Simulation summary

Q: What does AM05 give for a neutral vacancy on the Ge sublattice (V$_{\mathrm{Ge}}$) in Ge1 Pd1 S1 (space group Pca2$_{1}$) (24-atom cell, from the pure elements) (remark: doubtful: it includes the strain energy of another functional's geometry)?
A: The defect formation energy is 3.02 eV.

Q: What does DFT-r2SCAN give for substitutional As on the Sn site (As$_{\mathrm{Sn}}$) in Ba2 Ga5 Sn1 Sr3 (space group P-6m2) (1 in 4) (remark: doubtful)?
A: The substitution energy is -0.71 eV.